Computed values

amorphous InGaZnO4 of low density (4.75 g/cm³), Zn atom (neighbours O at 1.92, 2.00 and 2.08 Å; H at 1.67 Å; nearest metal Ga at 2.95 Å; 1.67 Å from the defect) at interstitial H (charge -1; as H on metal; nearest metals Zn at 1.7 Å, In at 2.1 Å, Zn at 2.9 Å, In at 2.9 Å and Ga at 3.3 Å) by LAK on r²SCAN geometries (remark: such values missed their lab check; a learned potential made the glass; usually not the lowest form at this charge) → quadrupole coupling C_Q of ⁶⁷Zn 13.1 MHz, field-gradient asymmetry η 0.79
non-crystalline In-Zn oxide of metal composition In:Zn = 1:3, Zn atom (bonded to 4 O; 3.88 Å from the defect) at an O vacancy holding two H (charge 0; as two H on metals; the missing O was bonded to 1 In and 3 Zn; nearest metals Zn at 2.1 Å, Zn at 2.1 Å, Zn at 2.3 Å, In at 2.3 Å and Zn at 3.2 Å) by r2SCAN (remark: such values missed their lab check; a learned potential made the glass) → quadrupole coupling C_Q of ⁶⁷Zn 17.2 MHz, field-gradient asymmetry η 0.74
amorphous In-Ga-Zn oxide (In:Ga:Zn = 3:1:2), Zn atom (neighbours O at 1.85, 1.89 and 1.96 Å; nearest metal Zn at 2.98 Å; 2.19 Å from the defect) at an O vacancy (charge +2; the missing O was bonded to 1 In and 2 Zn; nearest metals Zn at 2.2 Å, In at 2.6 Å, Zn at 2.9 Å, Zn at 3.2 Å and In at 3.2 Å) by r2SCAN (remark: such values missed their lab check; a learned potential made the glass) → quadrupole coupling C_Q of ⁶⁷Zn 54.3 MHz, field-gradient asymmetry η 0.31